## Mg3CdZn2O6 (P3m1)
r²SCAN results
electron effective mass m*: 0.33 m0

## hexagonal MoWV2S8 (P-6m2), uniaxial strain ε = -1% along [1-100]
PBE+D3(BJ) results
net magnetic moment μ: 0.1 Bohr magnetons per atom